r2SCAN+rVV10 gives trigonal Bi₂Se₃ in P3̄m1 (300 K) a percentage ratio of third-order to harmonic forces under classical thermal sampling of 21, a percentage of the inverse lifetime of heat-carrying phonons due to four-phonon collisions of 7 and a coherence contribution to lattice thermal conductivity in percent of 6. DFT-r2SCAN gives CuMoO4 in P-1 (at 600 K) a phonon thermal conductivity (κ_ph) of 2.7 W m-1 K-1, a lattice thermal conductivity without isotope scattering of 2.7 W m-1 K-1, a lattice thermal conductivity of a polycrystal with 100 nm grains of 2.3 W m-1 K-1, a phonon thermal diffusivity D_ph of 0.86 mm²/s, an isochoric heat capacity Cv of 3.14 MJ/(m³ K) and a heat-capacity-weighted anharmonic linewidth (% of frequency) of 4.9. DFT-r2SCAN gives hexagonal VLa₄OSe₆ in P6₃mc (300 K) a frequency ω at which the normalized cumulative κ_L reaches 50% of 45 cm-1 and a frequency ω at which the normalized cumulative κ_L reaches 90% of 132 cm-1. r2SCAN+U gives trigonal InCoTeO₆ in P312 (remark: signs depend on the cell's orientation) a piezo coefficient d14 of -2.6 pC/N and a piezo coefficient d22 of 0.8 pC/N. r2SCAN+U predicts that trigonal IrCrFeO₆ in P3̄1c (600 K) has a frequency ω at which the normalized cumulative κ_L reaches 50% of 74 cm-1 and a frequency ω at which the normalized cumulative κ_L reaches 90% of 200 cm-1. r2SCAN with spin–orbit coupling predicts that electrons in monoclinic As₂S₃ in C2/m (remark: The undoped crystal's own electrons and holes change the coefficient by 10 μV/K or more up to 10¹⁸ per cm³ at 900 K, and the second set's often at heavier doping and lower temperature too. Those values hang on the gap, and on giving electrons and holes the same relaxation time. r2SCAN usually makes a gap too narrow. HSE06 gives these bands a gap of 1.42 eV) has a thermopower at 300 K for a doping level of 1e+18 cm⁻³ of -561 μV K⁻¹, a thermopower at 300 K for a doping level of 1e+19 cm⁻³ of -364 μV K⁻¹, a thermopower at 300 K for a doping level of 1e+20 cm⁻³ of -178 μV K⁻¹ and a thermopower at 300 K for a doping level of 1e+21 cm⁻³ of -29 μV K⁻¹. DFT-r2SCAN gives ZnTeO4 in C2/c (at 300 K) a κ_lat (a axis) of 6.8 W m-1 K-1, a b-direction phonon thermal conductivity k_ph of 4.4 W m-1 K-1 and a c-axis lattice thermal conductivity of 8.4 W m-1 K-1. r2SCAN+rVV10 gives orthorhombic K₂Te₃ in Pnma a u_rms(K) along a at 298 K of 0.193 Å, a root-mean-square displacement of potassium atoms along b at 298 K of 0.150 Å, a root mean square atomic displacement (K, ∥ c, 298 K) of 0.187 Å, a u_rms(Te) along a at 298 K of 0.138 Å, a root-mean-square displacement of tellurium atoms along b at 298 K of 0.150 Å and a root mean square atomic displacement (Te, ∥ c, 298 K) of 0.162 Å. HSE06 with spin–orbit coupling predicts that electrons in InSbSe in Pm has a highest power factor normalised by the relaxation time at 300 K of 8.2 ×10¹⁰ W/(m K² s), a highest power factor normalised by the relaxation time at 600 K of 27 ×10¹⁰ W/(m K² s) and a highest power factor normalised by the relaxation time at 900 K of 48 ×10¹⁰ W/(m K² s). DFT-r2SCAN predicts that trigonal CuEuTeO₆ in P3̄1c (600 K) has a κ_lat (a axis) of 4.9 W m-1 K-1, a b-direction phonon thermal conductivity k_ph of 4.9 W m-1 K-1 and a c-axis lattice thermal conductivity of 4.0 W m-1 K-1. HSE06 with spin–orbit coupling predicts that rhombohedral Sn₃TeS₈ in R3̄m has an undoped conductivity σ divided by scattering time τ at 600 K of 0.0011 ×10¹⁸ per Ω m s and an undoped conductivity σ divided by scattering time τ at 900 K of 0.042 ×10¹⁸ per Ω m s. r2SCAN with spin–orbit coupling gives electrons in monoclinic WCa₃O₆ in P2₁/c a thermopower at 900 K for a doping level of 1e+18 cm⁻³ of -763 μV K⁻¹, a thermopower at 900 K for a doping level of 1e+19 cm⁻³ of -564 μV K⁻¹, a thermopower at 900 K for a doping level of 1e+20 cm⁻³ of -368 μV K⁻¹ and a thermopower at 900 K for a doping level of 1e+21 cm⁻³ of -184 μV K⁻¹. r2SCAN with spin–orbit coupling gives electrons in full-Heusler AuBa₂Sb (remark: The undoped crystal's own electrons and holes change the coefficient by 10 μV/K or more up to 10¹⁹ per cm³ at 900 K, and the second set's often at heavier doping and lower temperature too. Those values hang on the gap, and on giving electrons and holes the same relaxation time. r2SCAN usually makes a gap too narrow. HSE06 gives these bands a gap of 0.90 eV) a thermopower at 900 K for a doping level of 1e+18 cm⁻³ of -279 μV K⁻¹, a thermopower at 900 K for a doping level of 1e+19 cm⁻³ of -448 μV K⁻¹, a thermopower at 900 K for a doping level of 1e+20 cm⁻³ of -269 μV K⁻¹ and a thermopower at 900 K for a doping level of 1e+21 cm⁻³ of -110 μV K⁻¹. r2SCAN with spin–orbit coupling gives electrons in hexagonal LaBr₃ in P6₃/m (remark: The electrons are so heavy that they may hop rather than move in bands, which the calculation assumes) a thermopower at 900 K for a doping level of 1e+18 cm⁻³ of -931 μV K⁻¹, a thermopower at 900 K for a doping level of 1e+19 cm⁻³ of -733 μV K⁻¹, a thermopower at 900 K for a doping level of 1e+20 cm⁻³ of -534 μV K⁻¹ and a thermopower at 900 K for a doping level of 1e+21 cm⁻³ of -335 μV K⁻¹. DFT-r2SCAN gives monoclinic CrNdOS₂ in C2/m a u_rms(O) along a at 298 K of 0.069 Å, a root-mean-square displacement of oxygen atoms along b at 298 K of 0.076 Å, a root mean square atomic displacement (O, ∥ c, 298 K) of 0.078 Å, a u_rms(S) along a at 298 K of 0.079 Å, a root-mean-square displacement of sulfur atoms along b at 298 K of 0.071 Å and a root mean square atomic displacement (S, ∥ c, 298 K) of 0.073 Å. r2SCAN with spin–orbit coupling gives wurtzite BAs an intrinsic thermopower at 900 K with a scattering rate proportional to the density of states of 473 μV K⁻¹.